Computed values

Crystal  Space group  Case  Method  Distance from the Au atom to its nearest neighbour, Sb (charge +1) [Å]
zinc blende indium antimonide  F-43m, #216  Au_i defect  DD-RSH-CAM  2.80